Computed values

We ran GGA-PBEsol on Co2NiGaGe2 (Cmmm) and found that its crystallographic density D_x is 8.03 g/cm³, its energy relative to competing phases is -2 meV per atom and its total density of states (TDOS) at E_F is 0.38 per eV per atom.
When Y2SnTe7 (I4/mmm) is calculated with optB86b-vdW, the crystallographic density D_x is 6.44 g/cm³, the energy relative to competing phases is 80 meV per atom and the total density of states (TDOS) at E_F is 0.28 per eV per atom.